complexation equilibrium [TiCl(H₂O)₅]²⁺ + Cl⁻ ⇌ [TiCl₂(H₂O)₄]⁺ + H₂O in water
functional: ωB97M-V/SMD//B3LYP-D4 with no outer waters
remark: this method missed its lab check; the method's mean absolute error on like measurements is 8.1 log units
common logarithm of the equilibrium binding constant at 25 °C: 7.0
standard free energy of reaction (ΔG°_r, 25 °C): -39.9 kJ/mol

ligand exchange reaction [Co(H₂O)₆]²⁺ + CH₅N → [Co(CH₅N)(H₂O)₅]²⁺ + H₂O in water, ligand, in any protonation state: methylamine
functional: ωB97M-V/C-PCM//B3LYP-D4 with no outer waters
remark: the same calculation in ωB97M-V/SMD missed its lab check
common logarithm of the equilibrium binding constant at 25 °C: 4.7

the aqueous equilibrium [Ba(H2O)9]²⁺ + C3H2O4²⁻ ⇌ [Ba(C3H2O4)(H2O)6] + 3 H2O, ligand, in any protonation state: malonate
functional: ωB97M-V/C-PCM//B3LYP-D4 with no outer waters
remark: the same calculation in ωB97M-V/SMD missed its lab check
common logarithm of the equilibrium binding constant at 25 °C: 11.0

[Zn(H₂O)₆]²⁺ + C₂H₃N₄⁻ = [Zn(C₂H₃N₄)(H₂O)₅]⁺ + H₂O (aqueous), ligand, in any protonation state: 3-amino-1,2,4-triazole
functional: DLPNO-CCSD(T)/CBS//B3LYP-D4 plus ωB97M-V/SMD solvation with no outer waters
remark: the same calculation in ωB97M-V/SMD missed its lab check; the method's mean absolute error on like measurements is 9.5 log units
common logarithm of the equilibrium binding constant at 25 °C: 8.3

substitution equilibrium [ZrCl(H₂O)₇]³⁺ + Cl⁻ ⇄ [ZrCl₂(H₂O)₆]²⁺ + H₂O in aqueous medium
functional: r2SCAN-D4/SMD//B3LYP-D4 with 12 explicit outer waters
remark: the same calculation in ωB97M-V/SMD missed its lab check; the method's mean absolute error on like measurements is 1.9 log units
common logarithm of the equilibrium binding constant at 25 °C: -5.1

C₅HF₆O₂⁻ binding to [Fe(H₂O)₆]³⁺ in water to give [Fe(C₅HF₆O₂)(H₂O)₄]²⁺ with release of 2 H₂O, ligand, in any protonation state: hexafluoroacetylacetonate
functional: ωB97M-V/C-PCM//B3LYP-D4 with no outer waters
remark: the same calculation in ωB97M-V/SMD missed its lab check
common logarithm of the equilibrium binding constant at 25 °C: 17.6

reaction of aqueous CeF₄(H₂O)₄ with F⁻ to form CeF₅(H₂O)₂⁻ and 2 H₂O
functional: ωB97M-V/SMD//B3LYP-D4 with 12 explicit outer waters
remark: this method missed its lab check; the method's mean absolute error on like measurements is 1.8 log units
common logarithm of the equilibrium binding constant at 25 °C: 2.0
standard free energy of reaction (ΔG°_r, 25 °C): -11.3 kJ/mol

the aqueous equilibrium [Zn(H2O)6]²⁺ + F⁻ ⇌ [ZnF(H2O)5]⁺ + H2O
functional: PBE0-D3(BJ)/SMD//B3LYP-D4 with no outer waters
remark: the same calculation in ωB97M-V/SMD missed its lab check; the method's mean absolute error on like measurements is 8.8 log units
common logarithm of the equilibrium binding constant at 25 °C: 13.0

[Co(H₂O)₆]²⁺ + H₂PO₂⁻ = [Co(H₂PO₂)(H₂O)₅]⁺ + H₂O (aqueous), ligand, in any protonation state: hypophosphite
functional: ωB97M-V/C-PCM//B3LYP-D4 with no outer waters
remark: the same calculation in ωB97M-V/SMD missed its lab check
common logarithm of the equilibrium binding constant at 25 °C: 10.3

displacement of one H₂O from [Co(H₂O)₆]²⁺(aq) by SO₄²⁻(aq) to form [Co(SO₄)(H₂O)₅](aq), ligand, in any protonation state: sulfate
functional: LC-ωPBE-D3(BJ)/SMD//B3LYP-D4 with no outer waters
remark: the same calculation in ωB97M-V/SMD missed its lab check; the method's mean absolute error on like measurements is 8.8 log units
common logarithm of the equilibrium binding constant at 25 °C: 10.3

aqueous complex formation ([Ca(H₂O)₉]^2+ + C₂H₃O₂^- = [Ca(C₂H₃O₂)(H₂O)₆]^+ + 3 H₂O), ligand, in any protonation state: acetate
functional: PBE0-D3(BJ)/SMD//B3LYP-D4 with no outer waters
remark: the same calculation in ωB97M-V/SMD missed its lab check; the method's mean absolute error on like measurements is 8.8 log units
common logarithm of the equilibrium binding constant at 25 °C: 8.8

coordination of the C₆H₅O₇³⁻ ligand to [Pb(H₂O)₆]²⁺ that forms [Pb(C₆H₅O₇)(H₂O)₂]⁻ and liberates 4 H₂O under aqueous conditions, ligand, in any protonation state: citrate
functional: ωB97M-V/SMD//B3LYP-D4 with 12 explicit outer waters
remark: this method missed its lab check; the method's mean absolute error on like measurements is 1.8 log units
common logarithm of the equilibrium binding constant at 25 °C: 10.1
standard free energy of reaction (ΔG°_r, 25 °C): -57.5 kJ/mol

the aqueous equilibrium [Cr(H2O)6]³⁺ + SO4²⁻ ⇌ [Cr(SO4)(H2O)5]⁺ + H2O, ligand, in any protonation state: sulfate
functional: PBE0-D3(BJ)/SMD//B3LYP-D4 with 12 explicit outer waters
remark: the same calculation in ωB97M-V/SMD missed its lab check; the method's mean absolute error on like measurements is 2.2 log units; a structure keeps a stray imaginary mode
common logarithm of the equilibrium binding constant at 25 °C: 7.8

the aqueous equilibrium [Al(H2O)6]³⁺ + F⁻ ⇌ [AlF(H2O)5]²⁺ + H2O
functional: PBE0-D3(BJ)/SMD//B3LYP-D4 with no outer waters
remark: the same calculation in ωB97M-V/SMD missed its lab check; the method's mean absolute error on like measurements is 8.8 log units
common logarithm of the equilibrium binding constant at 25 °C: 25.7

formation of [Sc(HO₂)₃(H₂O)₃] from [Sc(HO₂)₂(H₂O)₄]⁺ and HO₂⁻ in aqueous solution with loss of H₂O, ligand, in any protonation state: peroxide
functional: DLPNO-CCSD(T)/CBS//B3LYP-D4 plus ωB97M-V/SMD solvation with no outer waters
remark: the same calculation in ωB97M-V/SMD missed its lab check; the method's mean absolute error on like measurements is 9.5 log units
common logarithm of the equilibrium binding constant at 25 °C: 11.1

complexation equilibrium [TiCl₂(H₂O)₄]²⁺ + Cl⁻ ⇌ [TiCl₃(H₂O)₃]⁺ + H₂O in water
functional: ωB97M-V/SMD//B3LYP-D4 with 12 explicit outer waters plus a DLPNO-CCSD(T) correction found without them
remark: the same calculation in ωB97M-V/SMD missed its lab check; the method's mean absolute error on like measurements is 2.3 log units
common logarithm of the equilibrium binding constant at 25 °C: 3.8